DFT results

amorphous phase of In-Ga-Zn-O with 5:1:6 cation stoichiometry, Zn atom (bonded to 4 O; 2.48 Å from the defect) at interstitial H (charge -1; as a hydroxyl; nearest metals Zn at 2.4 Å, Zn at 2.5 Å, Zn at 2.5 Å, Ga at 2.7 Å and In at 2.8 Å) by LAK on r2SCAN geometries (remark: such values missed their lab check; a learned potential made the glass; it may ionize in a larger cell; metals trap two of the electrons, and in HSE06 such forms are almost never as stable as charge +1; includes a lasting rearrangement of the glass) → quadrupole coupling C_Q of ⁶⁷Zn 25.2 MHz
Cl_i in a-In-Ga-O (In:Ga = 1:2), three-coordinate chloride site when q = -1, r(In–Cl) = 2.53, 2.53 and 2.71 Å, E_C − E_F = 0, ½Cl₂ reference state by DD-PBE0 (remark: a learned potential made the glass; not checked against measurements; one site in one model; includes a lasting rearrangement of the glass) → formation energy (charge -1) -0.92 eV
4H-SiC, point defect Nb_Si, Si_k site, net magnetic moment 1 μB when the charge is 0 and 2 μB when it is -1 by HISS (remark: such barriers missed their lab check, and real ones can be far lower) → classical capture barrier from the configuration-coordinate curves (electron capture at charge 0) 0.03 eV, Marcus capture barrier (electron capture at charge 0) 0.02 eV
Si₀.₅Ge₀.₅(100) with coadsorbed OH (on every dimer Si) and H (on every dimer Ge) in an alternating-side pattern along the row, etch step (*Ge)(*GeH)(*Si)Si(OH) + HF(g) + H2O(g) → (*Ge)(*GeH)SiF(OH) + *SiH + H2O(g) (HF breaking the Si-Si back bond, with H2O as the proton's relay), reactant geometry at Si: r(Si–O) = 1.66, r(Si–Si) = 2.36, r(Si–Ge) = 2.40 and 2.47 Å, scissile bond 2.36 Å, A_cell = 1.22 nm² by transition-state theory on HSE06-D3(BJ)//r2SCAN+rVV10 (remark: r2SCAN+rVV10 missed its lab check on barriers; one random arrangement of the alloy; other bonds change too) → log10 of the rate constant of crossing the barrier in s⁻¹ (from the adsorbed state, 25 °C) -15.4, log10 of the rate constant of crossing the barrier in s⁻¹ (from the adsorbed state, 250 °C) -3.6, log10 of the rate constant of crossing the barrier in s⁻¹ (from the adsorbed state, 600 °C) 2.7